Calculated properties

DFT-PBE run on ordered Cs0.5K0.5GeCl3 (P4/mmm, No. 123), at the lattice parameters of CsRbGe2Cl6 (remark: doubtful: the result may have an error that comes from the set-up or the analysis) finished: me* = 0.14 m0
DFT-PBEsol run on SrPbF4 (strontium lead fluoride) (P4/mmm, No. 123) (remark: without LO-TO splitting) finished: highest phonon wavenumber at q = 0 (without LO–TO splitting) = 339 cm-1
DFT-PBEsol run on Sc5In2N7 (scandium indium nitride) (I4/mmm, No. 139), at 9 GPa finished: average volume per atom = 11 A^3/atom
DFT-PBE run on TiSi2O6 (C222, No. 21), at 12 GPa finished: average volume per atom = 15 A^3/atom